Calculated properties

Q: What does DD-PBE0 on HSE06 geometries give for Mn_Ga–P_N in wurtzite gallium(III) nitride (charge +2, spin 1, about C3v symmetry, nucleus: N with 1 Mn at 1.80 Å and 3 Ga at 2.02 to 2.04 Å, 1.8 Å from the atom with the most spin, mean of 3 alike)?
A: The isotropic ¹⁴N hfcc is -3.15 MHz, the nitrogen-14 anisotropic hyperfine parameter (A∥ − a)/2 is -2.07 MHz, the CQ(¹⁴N) is 0.66 MHz and the spin density integrated over the atom's Voronoi cell is -0.054 electrons.

Q: What does PBEsol on HSE06 geometries give for O on N's site next to Y on Al's site in wurtzite AlN (P63mc) (charge 0, spin 1/2, about C1 symmetry, nucleus: N with 4 Al at 1.86 to 1.91 Å, 1.91 Å from the atom with the most spin) (remark: this charge is never the stable one)?
A: The isotropic ¹⁴N hfcc is 43.9 MHz, the nitrogen-14 anisotropic hyperfine parameter (A∥ − a)/2 is 2.13 MHz, the CQ(¹⁴N) is -0.23 MHz and the spin density integrated over the atom's Voronoi cell is 0.069 electrons.